Simulation summary

Task: estimate the r2SCAN+rVV10+SOC result for the BeZn₄S₃Te₂(112̄0) surface (R3m, No. 160) (thickness t = 3.9 Å) (remark: doubtful: it includes the strain energy of another functional's geometry).
Answer: specific surface energy 0.3 J/m²

Task: estimate the r2SCAN meta-GGA result for the Na₂Li₂NpO₅(010) surface (Cm, No. 8) (thickness t = 9.0 Å).
Answer: electron affinity χ 2.4 eV

Task: estimate the PBEsol+D3(BJ) result for the K₂MgSnTe₄(100) surface (I4̄2m, No. 121) (thickness t = 4.3 Å).
Answer: ionization potential (IP) 5.5 eV

Task: estimate the r2SCAN+SOC result for a neutral Rh-on-Ga antisite in RhPdGa (I4mm) (27-atom cell, from the pure elements).
Answer: ΔEf 2.2 eV